Computed values

NiAs-type IrSn (space group P63/mmc), (0001) top surface, current along [11-20], single crystal with fully diffuse surfaces
functional: r2SCAN + a Boltzmann size-effect model
remark: not checked against measurements; its bulk resistivity comes from a calculation that missed its lab check
thin-film resistivity at 295 K (5 nm thick): 18.9 μΩ cm
thin-film resistivity at 295 K (10 nm thick): 13.3 μΩ cm
thin-film resistivity at 295 K (20 nm thick): 10.4 μΩ cm

LaOs2Si2 (space group I4/mmm), (111) top surface, current along [1-10], single crystal with fully diffuse surfaces
functional: r2SCAN + a Boltzmann size-effect model
remark: not checked against measurements; its bulk resistivity comes from a calculation that missed its lab check
thin-film resistivity at 295 K (5 nm thick): 43.6 μΩ cm
thin-film resistivity at 295 K (10 nm thick): 35.5 μΩ cm
thin-film resistivity at 295 K (20 nm thick): 31.1 μΩ cm

LiPt7 (space group Fm-3m), (111) top surface, current in that plane and perpendicular to [10-1], single crystal with fully diffuse surfaces
functional: r2SCAN + a Boltzmann size-effect model
remark: not checked against measurements; its bulk resistivity comes from a calculation that missed its lab check
thin-film resistivity at 295 K (5 nm thick): 14.7 μΩ cm
thin-film resistivity at 295 K (10 nm thick): 13.0 μΩ cm
thin-film resistivity at 295 K (20 nm thick): 12.1 μΩ cm

TiAl3-type TaNi3, no grain boundaries, completely diffuse surface scattering, orientation average
functional: RPBE + a Boltzmann size-effect model
remark: not checked against measurements; its bulk resistivity comes from a calculation that missed its lab check
thin-film resistivity at 295 K (5 nm thick): 24.2 μΩ cm
thin-film resistivity at 295 K (10 nm thick): 17.7 μΩ cm
thin-film resistivity at 295 K (20 nm thick): 14.1 μΩ cm
thin-film resistivity at 295 K (50 nm thick): 11.9 μΩ cm

Ta2Si (space group I4/mcm), (101) top surface, current along [11-1], single crystal with fully diffuse surfaces
functional: r2SCAN + a Boltzmann size-effect model
remark: not checked against measurements; its bulk resistivity comes from a calculation that missed its lab check
thin-film resistivity at 295 K (5 nm thick): 56.4 μΩ cm
thin-film resistivity at 295 K (10 nm thick): 47.8 μΩ cm
thin-film resistivity at 295 K (20 nm thick): 43.2 μΩ cm

V3B4 (space group Immm, no. 71), (110) single crystal, transport along [1-10], fully diffuse surface scattering (p = 0)
functional: r2SCAN + a Boltzmann size-effect model
remark: not checked against measurements; its bulk resistivity comes from a calculation that missed its lab check
thin-film resistivity at 295 K (5 nm thick): 16.8 μΩ cm
thin-film resistivity at 295 K (10 nm thick): 13.4 μΩ cm
thin-film resistivity at 295 K (20 nm thick): 11.6 μΩ cm

L10 NiZn, (101) single crystal, in-plane transport perpendicular to [010], fully diffuse surface scattering (p = 0)
functional: r2SCAN + a Boltzmann size-effect model
remark: not checked against measurements; its bulk resistivity comes from a calculation that missed its lab check
thin-film resistivity at 295 K (5 nm thick): 8.75 μΩ cm
thin-film resistivity at 295 K (10 nm thick): 6.32 μΩ cm
thin-film resistivity at 295 K (20 nm thick): 4.94 μΩ cm

delta-Ni5Ga3, top surface (011), transport along [100], monocrystalline, completely diffuse boundary scattering, cell chosen with a < b
functional: r2SCAN + a Boltzmann size-effect model
remark: not checked against measurements; its bulk resistivity comes from a calculation that missed its lab check
thin-film resistivity at 295 K (5 nm thick): 23.4 μΩ cm
thin-film resistivity at 295 K (10 nm thick): 17.5 μΩ cm
thin-film resistivity at 295 K (20 nm thick): 14.3 μΩ cm